Calculated properties

compound & symmetry & system & method & remark & result \\
\hline
surface reaction Al(CH$_{3}$)$_{2}$(ads) + WOF$_{4}$(ads) → Al(CH$_{3}$)$_{2}$F(ads) + WOF$_{3}$(ads) on W(110) & - & - & r²SCAN+rVV10//rev-vdW-DF2 & the same calculation in rev-vdW-DF2 missed its lab check; only an estimate, as no saddle converged & ΔE‡ from the separately adsorbed reactants 0.04 eV \\
NbSi$_{2}$ & P6$_{2}$22, no. 180 & carbon in an interstitial position & PBEsol + defect scattering theory & not checked against measurements & direction-averaged residual resistivity per atomic percent in the dilute limit 48.2 μΩ cm per at.% \\
3R-MoS$_{2}$ & R3m, no. 160 & indium substituting for molybdenum & r²SCAN+rVV10 with HSE06 band edges & a charge may not be stable; this method missed its lab check & E(2-/3-) - E$_{VBM}$ 1.42 eV; E$_{CBM}$ - E(2-/3-) 0.01 eV \\
Si vacancy near the interface of SiO2 on 4H-SiC(11-20) & - & 2.2 Å past interface 2 into 4H-SiC, position bonded to 4 carbon atoms & HSE & one site in one model; one charge is only metastable; the defect moves or rebonds away from this site; includes a wider rearrangement of the stack; this method missed its lab check & vertical transition level for charge -1 to -2 above the VBM of 4H-SiC 3.75 eV; relaxation energy after the vertical transition from charge -1 to -2 0.55 eV; vertical transition level for charge -2 to -1 above the VBM of 4H-SiC 2.36 eV; relaxation energy after the vertical transition from charge -2 to -1 0.84 eV; mass-weighted atomic displacement on charge capture or emission, ΔQ (-1/-2) 1.4 amu^½ Å \\
Pca2₁ ZrO$_{2}$ with Ga on 3.12% and Nb on 3.12% of the cation sites & - & fully relaxed, single Zr$_{30}$GaNbO$_{64}$ SQS & r²SCAN+rVV10 & - & cell volume divided by the number of cation sites 33.75 Å^3; mean anion polar displacement (fluorite reference) 0.273 Å \\
H-terminated Si$_{0.5}$Ge$_{0.5}$(100)-(2×1) (one H per dimer atom) & - & reacted 1,3-dimethylimidazol-2-ylidene (turned into C5H9N2 (with H from the slab, with no bond to the surface)), areal coverage of 0.82 per square nanometer & r²SCAN on r²SCAN+rVV10 geometries & one random arrangement of the alloy; other products may be lower & E$_{vac}$(with adsorbate) − E$_{vac}$(without adsorbate) -1.06 eV \\
non-crystalline In-Ga oxide of metal composition In:Ga = 1:5 & - & O atom (bonded to 1 In and 2 Ga; 2.64 Å from the defect) at an O vacancy holding one H (charge -1; as H on metal; the missing O was bonded to 3 Ga; nearest metals Ga at 1.6 Å, In at 1.8 Å, Ga at 2.1 Å, Ga at 3.1 Å and Ga at 3.4 Å) & r²SCAN & not checked against measurements; a learned potential made the glass; metals trap two of the electrons, and in HSE06 such forms are almost never as stable as charge +1; without the cell's charged background, about 0.2 eV higher per unit of positive charge; with the core hole its sign may differ & O 1s binding energy shift without final-state effects, relative to the O average in the defect-free film -0.41 eV; O 1s BE shift (initial state only, same atom, defective minus pristine) 0.17 eV \\
Br + Br system (two neutral atoms in free space) & - & most stable electronic state found & scalar-relativistic r²SCAN & - & HOMO energy at 0.7 Å -3.61 eV; HOMO energy at 0.8 Å -3.73 eV; HOMO energy at 0.9 Å -3.87 eV; HOMO energy at 1 Å -4.02 eV; HOMO energy at 1.1 Å -4.19 eV; HOMO energy at 1.2 Å -4.38 eV \\
5-coordinate surface site on α-AlF$_{3}$(01$\bar{1}$2) & - & reaction Al* + F* + NH3(g) → Al(NH2)* + HF(g) at a top Al atom (originally bonded to 5 F), A = 1.92 nm² per surface cell & ωB97M-V//r²SCAN+rVV10 & not checked against measurements & ligand uptake energy (negative = exothermic) 0.44 eV \\
(001) CuCl$_{2}$ surface & - & reaction Cu(CH3)* + Cl* + CH4(g) → Cu(CH3)2* + HCl(g) at a top Cu atom (originally bonded to 4 Cl), A = 1.67 nm² per surface cell & rev-vdW-DF2//r²SCAN+rVV10 & not checked against measurements; a lower magnetic state may exist; a state may be metastable; an electron also moves, which the equation doesn't show; its electronic state is in doubt & ligand uptake energy (negative = exothermic) 1.32 eV \\
amorphous 1:2:1 indium-gallium-zinc oxide & - & In atom (with a share of the trapped electrons; neighbours O at 2.14, 2.21, 2.33 and 2.42 Å; nearest metal Zn at 2.57 Å; 2.78 Å from the defect) at interstitial H (charge -1; as a hydroxyl; nearest metals Ga at 2.5 Å, Ga at 2.6 Å, Zn at 2.6 Å, In at 2.8 Å and Ga at 2.8 Å) & r²SCAN ΔSCF & not checked against measurements; a learned potential made the glass; it may ionize in a larger cell; metals trap two of the electrons, and in HSE06 such forms are almost never as stable as charge +1; without the cell's charged background, about 0.2 eV higher per unit of positive charge & E$_{B}$(In 3d) − ⟨E$_{B}$(In 3d, defect-free film)⟩ -0.84 eV \\
MoP & P$\bar{6}$m2, no. 187 & freestanding 0.8-nm-thick (0001)-oriented thin film, thickness 5 atomic layers, two Mo-terminated surfaces, plus an ordered top-side O adlayer, areal density 5.5 at./nm² & RPBE on rescaled r²SCAN geometries & this method missed its lab check on elements' work functions & average work function of the top and bottom surfaces 4.33 eV \\
wurtzite AlN with Mg on 25% of the cation sites and Si on 25% of the cation sites & - & stress-free, one quasi-random Al24Mg12Si12N48 cell & r²SCAN & - & basal-plane static dielectric constant at fixed strain 8.28; static dielectric tensor component ε$_{33}$ at fixed strain 9.47 \\
clean (111) surface of rhodium & - & surface Rh atom (bonded to 9 Rh, and to F of the adsorbate; level with the adsorbate-free surface's top heavy atom; one of 6 alike) beside reacted F2 (split into 2 × F (on Rh)), areal coverage of 1.01 per square nanometer & PBEsol ΔSCF on r²SCAN+rVV10 geometries & its lab check passed, but had no case like this; other products may be lower & Rh 3d5/2 BE (vs. E$_{F}$, one-point calibration to experiment) 306.84 eV; E$_{B}$(Rh 3d5/2) − E$_{B}$(substrate Rh 3d5/2) -0.37 eV \\
clean 2×1-reconstructed Si(001) surface & - & band of the bend of SiH bonded to three Si (2 modes per cell) at the reacting site after the step SiH4(g) → SiH3* + H* (at the two atoms of one dimer (bare Si and bare Si)), A$_{cell}$ = 2.4 nm² & r²SCAN+rVV10 & not checked against measurements; this method's intensities are noisy on Si and Ge, and weak ones by twofold or more; the product may have lower forms & per-cell infrared absorption intensity for light polarized normal to the surface 0.6 km/mol \\
4H-CSi & P6$_{3}$mc, no. 186 & carbon interstitial neighboring boron substituting for carbon, 4H polytype, charge -1, on the C site with 4 Si at 1.89 Å, atom: B with 1 C at 1.45 Å and 2 Si at 1.88 to 1.89 Å, part of the defect & r²SCAN ΔSCF & such values missed their lab check, which had only other elements & B 1s core-level binding energy shift relative to substitutional B on the Si site in charge state -1 -2.25 eV; initial-state contribution to the B 1s core-level shift relative to substitutional B on the Si site in charge state -1 -2.11 eV; final-state contribution to the B 1s core-level shift relative to B on the Si site in charge state -1 -0.14 eV \\
the aqueous conversion of [Ni(C7H3NO4)(H2O)3] (octahedral, triplet, ligand bound by 2 carboxyl O and 1 ring N) to [Ni(C7H3NO4)(H2O)4] (octahedral, triplet, ligand bound by 1 carboxyl O and 1 ring N) & - & balanced by liquid water; ligand, in any protonation state: dipicolinate & ωB97M-V/SMD//B3LYP-D4 with 12 explicit outer waters and a learned potential's vibrations & not checked against measurements; unsure by about 10 kJ/mol & standard-state Gibbs free energy change (25 °C) 7.0 kJ mol⁻¹ \\
non-crystalline In$_{2}$O$_{3}$ & - & O atom (bonded to 3 In; 3.36 Å from the defect) at an O vacancy (charge 0; the missing O was bonded to 3 In; nearest metals In at 1.8 Å, In at 1.8 Å, In at 2.5 Å, In at 3.4 Å and In at 3.7 Å) & LAK on r²SCAN geometries & such values missed their lab check; a learned potential made the glass & ¹⁷O quadrupole coupling constant (C_Q) 4.20 MHz \\
hydroxylated monoclinic HfO2(-111), with 2.3 terminal OH and 2.3 bridging OH per nm² & - & F atom (in F5Mo; bonded to Mo, and to Hf of the surface; one of 3 alike) of the adsorbed product of the step O-H* + MoF6 → O-MoF5* + HF, coverage 0.76 per nm² & r²SCAN on r²SCAN+rVV10 geometries & the product may have lower forms & Bader atomic charge q(F) in the electronic ground state -0.74 e; final-state Bader charge of F, including the core-hole charge -0.01 e; Bader electrons gained by the adsorbate upon core-hole creation (overestimates the charge transfer) 0.31; initial-state F 1s CLS range over like atoms (max − min) 0.24 eV \\
gas-phase Cl⁻ elimination from GeCl$_{2}$(PH$_{3}$)⁻ (a complex of weakly interacting fragments) to form GeCl(PH$_{3}$) & - & - & ωB97M-V//ωB97X-D3(BJ) & not checked against measurements & 0 K dissociation energy 1.60 eV \\
reduced-density amorphous InGaZnO$_{4}$ (ρ = 4.75 g cm⁻³) & - & Ga atom (bonded to 4 O at 1.83 to 1.91 Å), melt-quench model no. 4, without defects & HSE06 on r²SCAN geometries & such values missed their lab check; a learned potential made the glass; the sign means little, as η is near 1 & nuclear quadrupole coupling constant C_Q of ⁷¹Ga -16.4 MHz \\
non-crystalline In-Zn oxide of metal composition In:Zn = 1:3 & - & O atom (of those within 4 Å) whose 1s level changes most at an O vacancy (charge +2) & LAK ΔSCF on r²SCAN geometries & not checked against measurements; a learned potential made the glass; without the cell's charged background, about 0.2 eV higher per unit of positive charge; some sites include a lasting rearrangement of the glass & avg. ΔBE(O 1s) (16 sites, vs. mean O BE of the defect-free film) 0.24 eV; E$_{b}$(O 1s, lowest of 16 sites) − E$_{b}$(O 1s, defect-free film mean) -0.59 eV; O 1s core-level binding energy shift relative to the O average in the defect-free film (maximum over 16 sites) 0.90 eV; mean O 1s binding-energy shift of the 4 sites coordinated by 2 In and 2 Zn, referenced to the mean for O in the defect-free film 0.24 eV; mean O 1s binding-energy shift of the 6 sites coordinated by 1 In and 3 Zn, referenced to the mean for O in the defect-free film 0.34 eV; O 1s core-level shift (CLS) averaged over the 3 sites with 4 Zn as bonded neighbours and referenced to the mean O binding energy in the defect-free film 0.33 eV \\
dissociative electron attachment to gas-phase ReO$_{3}$F yielding ReO$_{2}$F⁻ + O & - & - & PBE0-D3(BJ)//ωB97X-D3(BJ) & not checked against measurements & thermodynamic threshold energy at 0 K 3.74 eV \\
Mg at the Σ11(332)[1$\bar{1}$0] STGB in bcc Mo & - & dopant on Mo site, 1.07 dopant atoms/nm² & r²SCAN & - & shortest Mg-Mo contact 2.78 Å; Q$_{Bader}$ of solute Mg 1.56 e; additional expansion perpendicular to the boundary plane vs. the clean boundary 0.00 Å \\